Q: What does hybrid DFT (HSE06) give for the (001) surface of TaV₂Si₆ (C222) (slab thickness = 12.8 Å)?
A: The WF is 4.31 eV.